- NaNbTe₂ in P6₃/mmc: r²SCAN+rVV10 with independent particles and G0W0's gap, at long wavelengths IPA birefringence Δn(0) in the static limit 0.817, index of refraction n(λ → ∞) at the independent-particle level 3.59
- tetragonal SrTiO3 in I4/mcm: r²SCAN with independent particles and HSE06's gap, at long wavelengths IPA birefringence Δn(0) in the static limit 0.001, index of refraction n(λ → ∞) at the independent-particle level 2.23 [measured: SrTiO3 (Pm-3m): refractive index = 2.409 (single crystal, at 589 nm, Verneuil boule); SrTiO3 (phase not stated): size of the birefringence = 0.0024 (single crystal, fully 18O-substituted, approximate low-temperature maximum, under 1.40 kV/cm along [110], rotating analyzer)]
- RbBr₂Cl in Pnma: r²SCAN+rVV10 with independent particles and HSE06's gap, at long wavelengths IPA birefringence Δn(0) in the static limit 0.663, index of refraction n(λ → ∞) at the independent-particle level 2.02
- Ca4AsCl5 in R-3m: r²SCAN with independent particles and HSE06's gap, at long wavelengths IPA birefringence Δn(0) in the static limit 0.012, index of refraction n(λ → ∞) at the independent-particle level 1.91
- Ca₂ZnN₂ in I4/mmm: r²SCAN with independent particles and HSE06's gap, at long wavelengths IPA birefringence Δn(0) in the static limit 0.486, index of refraction n(λ → ∞) at the independent-particle level 2.37
- NaReP₂ in P6₃/mmc: r²SCAN+rVV10 with independent particles and G0W0's gap, at long wavelengths IPA birefringence Δn(0) in the static limit 0.829, index of refraction n(λ → ∞) at the independent-particle level 3.63
- B₃AsSe₆ in P31m: r²SCAN with independent particles and HSE06's gap, at long wavelengths IPA birefringence Δn(0) in the static limit 0.369, index of refraction n(λ → ∞) at the independent-particle level 2.73
- Na₃Hg₆Sn₄F₂₃ in P1: r²SCAN with independent particles and HSE06's gap, at long wavelengths IPA birefringence Δn(0) in the static limit 0.407, index of refraction n(λ → ∞) at the independent-particle level 1.74